AlInAsSb (Pmmn, orthorhombic)
functional: WC
remark: doubtful: it includes the strain energy of another functional's geometry
formation energy per atom: -0.01 eV atom⁻¹

hafnium indium carbide MAX phase
functional: HSE06
D(E) averaged from about 0.2 eV below to about 0.2 eV above E_F: 0.198 states/eV per atom

BiSrBS₄ (C2/m, monoclinic), +2.4% biaxial strain in the (100) plane, other dimensions held
functional: DD-r²SCANH
calculated energy gap: 3.15 eV

Al₃N₂As (Cm, monoclinic)
functional: PBEsol
remark: without LO-TO splitting
highest Γ-point phonon frequency: 730 1/cm

InPd₃Mg₃ (R-3m, rhombohedral)
functional: r2SCAN
V/N: 18.2 Å³ per atom

InB₃As₂SbP (Pm, monoclinic)
functional: TASK
calculated energy gap: 0.00 eV

PbFe₃Ge₂ (P-6m2, hexagonal)
functional: HSE06
V/N: 17.8 Å³ per atom

Cu3AuAg8 (C2/m)
functional: EAM (force field)
B_0: 118 GPa

HgAg₂SiS₄ (I-42m, tetragonal)
functional: r2SCAN
remark: doubtful
directionally averaged lattice thermal conductivity κ_L at 300 K: 0.462 W/m·K
phonon thermal conductivity κ_ph in the plane normal to c at 300 K: 0.493 W/m·K
κ_l,avg (300 K, no isotope scattering): 0.462 W/m·K

Zn₂SbBr (I-42d, tetragonal)
functional: PET-MAD-S 1.6 (machine-learned potential)
remark: without LO-TO splitting
highest Γ-point phonon frequency: 245 1/cm

CoNi3Si8 (Pm-3m), -0.75% uniaxial strain along [110]
functional: PBEsol
D(E) averaged from about 0.4 eV below to about 0.4 eV above E_F: 0.171 states/eV per atom
energy difference ΔE with respect to the unstrained lattice: 0.506 meV atom⁻¹
σ (uniaxial, tension positive): -1.660 GPa

ordered CdS₀.₅Se₀.₅ (I4₁/amd, tetragonal)
functional: TM
V/N: 21.3 Å³ per atom

Ti2Al (P-62m)
functional: PET-MAD-S 1.6 (machine-learned potential)
lowest zone-centre optic mode frequency (negative when imaginary): 128.7 1/cm

PbCu₂Se₂Te (Imm2, orthorhombic)
functional: PET-MAD-S 1.6 (machine-learned potential)
Hill shear modulus: 12.53 GPa
Young's modulus (Voigt–Reuss–Hill average): 34.85 GPa
Poisson's ratio (Hill): 0.390
speed of sound (longitudinal, polycrystalline): 3.250 km/s
transverse sound velocity v_t of the polycrystalline aggregate: 1.379 km/s
elastic Debye temperature θ_D: 156.6 K

CdBa₂TeO₆ (R-3, rhombohedral), +3.6% biaxial strain in the (0001) plane, other dimensions held
functional: r2SCAN
energy difference ΔE with respect to the unstrained lattice: 30.36 meV atom⁻¹
average in-plane stress (tensile positive): 8.405 GPa

PbSnCd₂PSb₃ (P1, triclinic)
functional: HISS
V/N: 32.4 Å³ per atom